Simulation summary

A Se vacancy with added 2 F (charge 0; 1.3 Å into the monolayer WSe2 from the interface; nearest its centre are F at 1.0 Å, F at 1.4 Å and W at 2.6 Å) in a stack of HfO<sub>2</sub> (amorphous) on WSe<sub>2</sub> (monolayer) was studied in PBEsol on HSE06+D3(BJ) geometries (remark: atoms' shifts narrowly missed their lab check; one small model of the interface), where its initial-state W 4f binding-energy shift caused by the defect (one atom 2.6 Å from the defect's centre) equals 0.50 eV, its initial-state W 4f binding-energy shift caused by the defect (one atom 2.8 Å from the defect's centre) equals 0.52 eV, its initial-state Se 3d binding-energy shift caused by the defect (one atom 3.0 Å from the defect's centre) equals 0.10 eV, its initial-state W 4f binding-energy shift caused by the defect (one atom 3.0 Å from the defect's centre) equals 0.48 eV, its initial-state Se 3d binding-energy shift caused by the defect (one atom 3.1 Å from the defect's centre) equals 0.15 eV and its initial-state Hf 4f binding-energy shift caused by the defect (one atom 3.1 Å from the defect's centre) equals -0.58 eV.

One impact of a neutral 25 eV Ar atom on α-quartz SiO<sub>2</sub>(0001) with 9.7 geminal silanols/nm² and 5.6 added HCl/nm² (incident along the normal, on a line that passes 1.41 Å from Cl 2.6 Å above the top and 1.92 Å from H 2.7 Å above the top, slab at 0 K, depths below the host's highest atom, negative above it) was studied in r²SCAN molecular dynamics (remark: the total energy wasn't well conserved; one trajectory, not a mean), where its kinetic energy of the projectile (at 34 fs) equals 16.23 eV, its kinetic energy of the projectile (at 41.3 fs) equals 16.19 eV, its kinetic energy of the projectile (at 86.8 fs) equals 4.76 eV, its kinetic energy of the projectile (at 234.8 fs) equals 0.96 eV, its kinetic energy of the projectile (at 341.4 fs) equals 1.15 eV and its kinetic energy of the projectile (at 467.9 fs) equals 1.27 eV.

S bound to the Al vacancy in cubic trinickel aluminide (Pm-3m, no. 221) (S neighboring 12 Ni, incl. Al vacancy formation, μ_S from H<sub>2</sub>S with H<sub>2</sub> as product, μ_Al from pure Al) was studied in r2SCAN (remark: not checked against measurements; run without spin, though r2SCAN would give the crystal moments), where its solution energy (without zero-point energy) equals 2.34 eV and its solution energy (with zero-point energy) equals 2.24 eV.

Within HISS, Al on Ge's site next to In on Ge's site in diamond-cubic Ge (Fd-3m) (net spin 0 μB at charge 0 and 1 μB at charge -1) (remark: the pair isn't bound at some charges; from an extrapolated curve; such barriers missed their lab check, and real ones can be far lower) is found to have a classical capture barrier from the configuration-coordinate curves (electron capture at charge 0) of 0.28 eV and a classical capture barrier from the configuration-coordinate curves (hole capture at charge -1) of 0.01 eV.

The reaction Zr(NMe2)4 → Zr(NMe2)3* + NMe2* (dissociative adsorption) on adsorbate-free anatase TiO<sub>2</sub>(101) (computational cell spanning 1.16 nm^2) was studied in r²SCAN+rVV10 (remark: crowded by its periodic images; the saddle covers only a later part of the step), where its Zr-O distance at the transition state (a bond that the reaction forms) equals 2.05 Å, its N-Ti distance at the transition state (a bond that the reaction forms) equals 1.99 Å and its Zr-N distance at the transition state (a bond that the reaction breaks) equals 2.83 Å.

An Al atom (bonded to 1 H at 1.52 Å and 3 O at 1.74 to 1.80 Å; bonded to the added H; 2.4 Å into the amorphous Al2O3 from the interface at the Si face (0001) of 4H-SiC) at interstitial H (charge -1; 2.9 Å into the amorphous Al2O3 from the interface at the Si face (0001) of 4H-SiC) in a stack of Al<sub>2</sub>O<sub>3</sub>/4H-SiC(0001) interface was studied in HSE06 ΔSCF (remark: atoms' shifts narrowly missed their lab check; one small model of the interface; includes a wider rearrangement of the stack; the frozen core made Al's shifts 12% off in test molecules), where its core-level Al 2p binding-energy shift (relative to the same atom without the defect) equals -1.57 eV.

Within r²SCAN+rVV10, the reaction Sn* + NMe3(g) → Sn(NMe3)* at a top Sn atom (originally bonded to 6 F) on (001) surface of SnF<sub>4</sub> (in-plane supercell area: 1.65 nm2) (remark: not checked against measurements) is found to have a reaction energy of the ligand's uptake of -1.93 eV.

A defect pair of N on the O site and Y on the Hf site in HZO (Pc, no. 7) (polar orthorhombic phase, Hf and Zr in alternate (001) planes, charge +3, spin 1/2, on the O site with 2 Hf and 1 Zr at a mean 2.11 Å, about C1 symmetry, nucleus: Zr with 6 O at 1.99 to 2.24 Å and 1 N at 2.26 Å, 2.26 Å from the atom with the most spin) was studied in DD-PBE0 on HSE06 geometries (remark: the isotropic part lacks core polarization), where its axial ⁹¹Zr hyperfine coupling b (A∥ = a + 2b) equals -5.63 MHz.